Computed values

Within r2SCAN meta-GGA, the (100) surface of HfMoN2 (Pnma) (8.1 Å film) is found to have a density of states within about 0.2 eV of the Fermi level of 0.352 states/eV per atom.
Within HSE12s, the (101̄0) face of rhombohedral Sc₄RhInGa₂ (R3̄m) (6.8 Å thin film) is found to have a density of states within about 0.2 eV of the Fermi level of 0.514 states/eV per atom.
The (110) surface of CsCl-type CaHg (Pm-3m) (15.8 Å film) was studied in WC, where its density of states within about 0.2 eV of the Fermi level equals 0.655 states/eV per atom.
tetragonal Ag₉Cu (P4/mmm) was studied in DFT (PBEsol), where its density of states within about 0.2 eV of the Fermi level equals 0.278 states/eV per atom.
A (110)-oriented film of ZrTiCoPd (film thickness ~8 Å, plane indexed on the ordered lattice, Ni replacing the outermost Co atoms) was studied in r2SCAN meta-GGA, where its density of states within about 0.2 eV of the Fermi level equals 0.871 states/eV per atom.
cubic La₂IrPd (Fm3̄m) was studied in HSE06 hybrid DFT, where its density of states within about 0.2 eV of the Fermi level equals 0.524 states/eV per atom and its mean Fermi velocity equals 6.449 10⁵ m/s.
Within r²SCAN+SOC, the (100) face of tetragonal WRu₃ (I4/mmm) (3.8 Å thin film) is found to have a density of states within about 0.2 eV of the Fermi level of 1.473 states/eV per atom.
tetragonal Sc₂IrAl (P4/mmm) was studied in HSE06 hybrid DFT (remark: doubtful: the k-mesh, or the interpolation on it, may be too coarse), where its density of states within about 0.2 eV of the Fermi level equals 0.279 states/eV per atom.
Within PBEsol+SOC, rhombohedral PdNiCu₂ (R3̄m) is found to have a density of states within about 0.2 eV of the Fermi level of 0.726 states/eV per atom, a largest spin moment on one atom of 0.053 μB and a largest orbital moment on one atom, in size of 0.006 μB.
The (010) face of orthorhombic BaMg₅Ga₂ (Immm) (12.2 Å thin film) was studied in DFT-LDA (remark: doubtful), where its density of states within about 0.2 eV of the Fermi level equals 0.486 states/eV per atom.
Within DFT (PBEsol), the (100) face of tetragonal VNbO₄ (P4̄2₁m) (7.0 Å thin film) is found to have a density of states within about 0.2 eV of the Fermi level of 0.486 states/eV per atom, a spin polarisation near the Fermi level of 87.83 % and a largest spin moment on one atom of 1.312 μB.
The (100) face of tetragonal SrMg₂PtGa (I4mm) (6.6 Å thin film) was studied in r²SCAN+SOC (remark: doubtful), where its density of states within about 0.2 eV of the Fermi level equals 0.520 states/eV per atom.